{"formula": "Nb5MoSi2", "sg": "P-4m2", "xc": "PET-OMat-S (machine-learned potential)", "remark": "without LO-TO splitting", "highest phonon wavenumber at q = 0 (without LO–TO splitting) [cm-1]": 273}
{"formula": "W2RuPd2Si4", "sg": "P3m1", "xc": "r2SCAN+rVV10", "mean density of states in a window of roughly ±0.2 eV centred on EF [states/eV per atom]": 0.368}
{"formula": "Ru2CuAl6", "sg": "Immm", "xc": "MACE-MPA-0 (machine-learned potential)", "remark": "without LO-TO splitting", "highest phonon wavenumber at q = 0 (without LO–TO splitting) [cm-1]": 339}
{"formula": "Hf2Pt3Cu3", "sg": "Pmmm", "case": "at 4.5 GPa", "xc": "r2SCAN meta-GGA", "first-shell Pt bond distance (max.) [angstrom]": 2.799, "volumetric change [%]": -2.189}